Computed values

LaOsGe3 [I4mm], r2SCAN-optimized geometry by HSE06 + Boltzmann transport with a constant mean free path (remark: not checked against measurements) -> transverse orbital magnetoresistance Δρ/ρ (averaged over three axes, with field times mean free path at 100 T nm) 0.53 %, transverse orbital magnetoresistance Δρ/ρ (averaged over three axes, with field times mean free path at 1000 T nm) 24 %, longitudinal orbital magnetoresistance Δρ/ρ (averaged over three axes, with field times mean free path at 100 T nm) 0.16 %, longitudinal orbital magnetoresistance Δρ/ρ (averaged over three axes, with field times mean free path at 1000 T nm) 7.4 %
ScNi [Pm-3m], r2SCAN-optimized geometry by PBEsol + Boltzmann transport with a constant mean free path (remark: not checked against measurements) -> transverse orbital magnetoresistance Δρ/ρ (averaged over three axes, with field times mean free path at 100 T nm) 0.46 %, transverse orbital magnetoresistance Δρ/ρ (averaged over three axes, with field times mean free path at 1000 T nm) 13 %, longitudinal orbital magnetoresistance Δρ/ρ (averaged over three axes, with field times mean free path at 100 T nm) 0.37 %, longitudinal orbital magnetoresistance Δρ/ρ (averaged over three axes, with field times mean free path at 1000 T nm) 8.7 %
YPt2Si [Pnma], r²SCAN geometry, cell setting with c < b < a by PBEsol + Boltzmann transport with a constant mean free path (remark: not checked against measurements) -> transverse orbital magnetoresistance Δρ/ρ (averaged over three axes, with field times mean free path at 100 T nm) 1.6 %, transverse orbital magnetoresistance Δρ/ρ (averaged over three axes, with field times mean free path at 1000 T nm) 49 %, longitudinal orbital magnetoresistance Δρ/ρ (averaged over three axes, with field times mean free path at 100 T nm) 0.98 %, longitudinal orbital magnetoresistance Δρ/ρ (averaged over three axes, with field times mean free path at 1000 T nm) 26 %
SrAg2Ge2 [I4/mmm], r2SCAN-optimized geometry by HSE06 + Boltzmann transport with a constant mean free path (remark: not checked against measurements) -> transverse orbital magnetoresistance Δρ/ρ (averaged over three axes, with field times mean free path at 100 T nm) 0.65 %, transverse orbital magnetoresistance Δρ/ρ (averaged over three axes, with field times mean free path at 1000 T nm) 22 %, longitudinal orbital magnetoresistance Δρ/ρ (averaged over three axes, with field times mean free path at 100 T nm) 0.27 %, longitudinal orbital magnetoresistance Δρ/ρ (averaged over three axes, with field times mean free path at 1000 T nm) 11 %
alpha-PtBi2, structure optimized with r2SCAN, axes chosen so that c > b > a by LAK + Boltzmann transport with a constant mean free path (remark: not checked against measurements; without dispersion, so weakly bound layers or chains may lie too far apart) -> transverse orbital magnetoresistance Δρ/ρ (averaged over three axes, with field times mean free path at 100 T nm) 4.3 %, transverse orbital magnetoresistance Δρ/ρ (averaged over three axes, with field times mean free path at 1000 T nm) 110 %, longitudinal orbital magnetoresistance Δρ/ρ (averaged over three axes, with field times mean free path at 100 T nm) 1.7 %, longitudinal orbital magnetoresistance Δρ/ρ (averaged over three axes, with field times mean free path at 1000 T nm) 24 %
Nb3Au2 [I4/mmm], r2SCAN-optimized geometry by r2SCAN+SOC + Boltzmann transport with a constant mean free path (remark: not checked against measurements) -> transverse orbital magnetoresistance Δρ/ρ (averaged over three axes, with field times mean free path at 100 T nm) 1.8 %, transverse orbital magnetoresistance Δρ/ρ (averaged over three axes, with field times mean free path at 1000 T nm) 45 %, longitudinal orbital magnetoresistance Δρ/ρ (averaged over three axes, with field times mean free path at 100 T nm) 0.93 %, longitudinal orbital magnetoresistance Δρ/ρ (averaged over three axes, with field times mean free path at 1000 T nm) 24 %
Al8Mo3 [C2/m], r2SCAN structure, axes b < a < c by r2SCAN + Boltzmann transport with a constant mean free path (remark: not checked against measurements; its Fermi surface is small, so slight doping could change this greatly; it has a gap, or nearly one, in some functional, so may be no metal) -> transverse orbital magnetoresistance Δρ/ρ (averaged over three axes, with field times mean free path at 100 T nm) 3.8 %, transverse orbital magnetoresistance Δρ/ρ (averaged over three axes, with field times mean free path at 1000 T nm) 190 %, longitudinal orbital magnetoresistance Δρ/ρ (averaged over three axes, with field times mean free path at 100 T nm) 0.66 %, longitudinal orbital magnetoresistance Δρ/ρ (averaged over three axes, with field times mean free path at 1000 T nm) 5.2 %
CaZn5 [P6/mmm], r2SCAN-optimized geometry by PBEsol + Boltzmann transport with a constant mean free path (remark: not checked against measurements) -> transverse orbital magnetoresistance Δρ/ρ (averaged over three axes, with field times mean free path at 100 T nm) 2.6 %, transverse orbital magnetoresistance Δρ/ρ (averaged over three axes, with field times mean free path at 1000 T nm) 59 %, longitudinal orbital magnetoresistance Δρ/ρ (averaged over three axes, with field times mean free path at 100 T nm) 1.1 %, longitudinal orbital magnetoresistance Δρ/ρ (averaged over three axes, with field times mean free path at 1000 T nm) 17 %
Mo2GaC MAX phase, r2SCAN-optimized geometry by r2SCAN+SOC + Boltzmann transport with a constant mean free path (remark: not checked against measurements) -> transverse orbital magnetoresistance Δρ/ρ (averaged over three axes, with field times mean free path at 100 T nm) 2.2 %, transverse orbital magnetoresistance Δρ/ρ (averaged over three axes, with field times mean free path at 1000 T nm) 56 %, longitudinal orbital magnetoresistance Δρ/ρ (averaged over three axes, with field times mean free path at 100 T nm) 0.22 %, longitudinal orbital magnetoresistance Δρ/ρ (averaged over three axes, with field times mean free path at 1000 T nm) 4.4 %
LaNi2Sn2 [I4/mmm], r2SCAN-optimized geometry by r2SCAN+SOC + Boltzmann transport with a constant mean free path (remark: not checked against measurements) -> transverse orbital magnetoresistance Δρ/ρ (averaged over three axes, with field times mean free path at 100 T nm) 0.89 %, transverse orbital magnetoresistance Δρ/ρ (averaged over three axes, with field times mean free path at 1000 T nm) 21 %, longitudinal orbital magnetoresistance Δρ/ρ (averaged over three axes, with field times mean free path at 100 T nm) 0.33 %, longitudinal orbital magnetoresistance Δρ/ρ (averaged over three axes, with field times mean free path at 1000 T nm) 8.2 %
LuRuGe [Pnma], r2SCAN structure, axes b < a < c by PBEsol + Boltzmann transport with a constant mean free path (remark: not checked against measurements) -> transverse orbital magnetoresistance Δρ/ρ (averaged over three axes, with field times mean free path at 100 T nm) 1.6 %, transverse orbital magnetoresistance Δρ/ρ (averaged over three axes, with field times mean free path at 1000 T nm) 46 %, longitudinal orbital magnetoresistance Δρ/ρ (averaged over three axes, with field times mean free path at 100 T nm) 0.92 %, longitudinal orbital magnetoresistance Δρ/ρ (averaged over three axes, with field times mean free path at 1000 T nm) 19 %
Cs7O [P-6m2], r2SCAN-optimized geometry by r2SCAN+SOC + Boltzmann transport with a constant mean free path (remark: not checked against measurements) -> transverse orbital magnetoresistance Δρ/ρ (averaged over three axes, with field times mean free path at 100 T nm) 14 %, transverse orbital magnetoresistance Δρ/ρ (averaged over three axes, with field times mean free path at 1000 T nm) 200 %, longitudinal orbital magnetoresistance Δρ/ρ (averaged over three axes, with field times mean free path at 100 T nm) 6.7 %, longitudinal orbital magnetoresistance Δρ/ρ (averaged over three axes, with field times mean free path at 1000 T nm) 56 %
half-Heusler MgCuSb [F-43m], r2SCAN structure by LAK + Boltzmann transport with a constant mean free path (remark: not checked against measurements) -> transverse orbital magnetoresistance Δρ/ρ (averaged over three axes, with field times mean free path at 100 T nm) 2.2 %, transverse orbital magnetoresistance Δρ/ρ (averaged over three axes, with field times mean free path at 1000 T nm) 89 %, longitudinal orbital magnetoresistance Δρ/ρ (averaged over three axes, with field times mean free path at 100 T nm) 1.4 %, longitudinal orbital magnetoresistance Δρ/ρ (averaged over three axes, with field times mean free path at 1000 T nm) 22 %
La2Rh2In [P4/mbm], r2SCAN-optimized geometry by r2SCAN+SOC + Boltzmann transport with a constant mean free path (remark: not checked against measurements) -> transverse orbital magnetoresistance Δρ/ρ (averaged over three axes, with field times mean free path at 100 T nm) 3.2 %, transverse orbital magnetoresistance Δρ/ρ (averaged over three axes, with field times mean free path at 1000 T nm) 86 %, longitudinal orbital magnetoresistance Δρ/ρ (averaged over three axes, with field times mean free path at 100 T nm) 0.72 %, longitudinal orbital magnetoresistance Δρ/ρ (averaged over three axes, with field times mean free path at 1000 T nm) 14 %
ZrCo3B2 [R-3m], r2SCAN-optimized geometry by LAK + Boltzmann transport with a constant mean free path (remark: not checked against measurements) -> transverse orbital magnetoresistance Δρ/ρ (averaged over three axes, with field times mean free path at 100 T nm) 1.5 %, transverse orbital magnetoresistance Δρ/ρ (averaged over three axes, with field times mean free path at 1000 T nm) 33 %, longitudinal orbital magnetoresistance Δρ/ρ (averaged over three axes, with field times mean free path at 100 T nm) 0.76 %, longitudinal orbital magnetoresistance Δρ/ρ (averaged over three axes, with field times mean free path at 1000 T nm) 12 %
Nb4AlC3 [P63/mmc], r2SCAN-optimized geometry by HSE06 + Boltzmann transport with a constant mean free path (remark: not checked against measurements) -> transverse orbital magnetoresistance Δρ/ρ (averaged over three axes, with field times mean free path at 100 T nm) 1.5 %, transverse orbital magnetoresistance Δρ/ρ (averaged over three axes, with field times mean free path at 1000 T nm) 43 %, longitudinal orbital magnetoresistance Δρ/ρ (averaged over three axes, with field times mean free path at 100 T nm) 0.71 %, longitudinal orbital magnetoresistance Δρ/ρ (averaged over three axes, with field times mean free path at 1000 T nm) 9.1 %